Calculated properties

compound & symmetry & functional & permittivity at 633 nm (ε1) & permittivity at 633 nm (ε2) \\
\hline
YRuGa5 & P4/mmm, #123 & DFT (r2SCAN) & -0.40 & 18 \\
Rh6Ga5Sn & Cmmm, #65 & DFT (r2SCAN) & 3.3 & 14 \\
Ca4NiGa3 & Pmm2 & DFT (r2SCAN) & -6.3 & 13 \\
PdAu5Bi4 & I4, #79 & DFT (r2SCAN) & -17 & 23 \\
AuBe5 & F-43m, #216 & DFT (r2SCAN) & 9.0 & 8.3 \\
Ba3Al2Ge4 & C2/m, #12 & DFT (r2SCAN) & 13 & 17 \\
ordered Sr0.5Ca0.5Au2 & Immm, #71 & DFT (r2SCAN) & -3.2 & 13 \\
V3PtC & Imma, #74 & DFT (r2SCAN) & 4.0 & 24 \\
Y4BiSeS2 & P2/m, #10 & DFT (r2SCAN) & 0.35 & 8.1 \\
ordered Hf0.5Zr0.5Si & P2_1/m, #11 & DFT (r2SCAN) & 0.75 & 20 \\
Sc2AlSi & Amm2 & DFT (r2SCAN) & 2.0 & 17 \\
CoAlSi & F-43m, #216 & DFT (r2SCAN) & -9.7 & 13 \\
TiTaB2 & Amm2, #38 & DFT (r2SCAN) & 6.4 & 20 \\
Ba3Pt4Zn4 & I-43m, #217 & DFT (r2SCAN) & 8.8 & 16 \\
type-II clathrate CsNa2Ge17 & - & DFT (r2SCAN) & 13 & 2.8 \\
PdCuAu5 & Cmmm, #65 & DFT (r2SCAN) & -8.6 & 13 \\
SrIr2GeSi & I4mm, #107 & DFT (r2SCAN) & 2.7 & 14 \\
La5Ir2AuIn2 & P4/mbm, #127 & DFT (r2SCAN) & -2.5 & 16 \\
Ti3PtGa2 & P4/mmm & DFT (r2SCAN) & 3.0 & 22 \\
Li2ZrSnSe4 & P2/m, #10 & DFT (r2SCAN) & 3.7 & 8.3 \\
Sr2Ag15Zn2 & R-3m & DFT (r2SCAN) & -17 & 6.2 \\
Hf4GaSnN2 & P-6m2, #187 & DFT (r2SCAN) & 2.9 & 19 \\
La2ON & P-3m1, #164 & DFT (r2SCAN) & 4.3 & 5.0 \\
La3Cu4Si4 & Immm, #71 & DFT (r2SCAN) & 4.2 & 14 \\
La3Rh4In4 & Immm, #71 & DFT (r2SCAN) & -1.2 & 22 \\
SmRhIn2 & Cmcm, #63 & DFT (r2SCAN) & 1.5 & 17 \\
ZrPd2Si2 & Cmc2_1, #36 & DFT (r2SCAN) & 1.5 & 16 \\
La3Pd2Zn2Ge4 & Immm & DFT (r2SCAN) & 8.4 & 17 \\
RuPdCuGe & F-43m, #216 & DFT (r2SCAN) & -0.32 & 15 \\
Zn5In & Cmmm & DFT (r2SCAN) & -27 & 7.0 \\
YZn2 & Fd-3m, #227 & DFT (r2SCAN) & -11 & 13 \\
Nb6AlSn & Amm2, #38 & DFT (r2SCAN) & -0.02 & 26 \\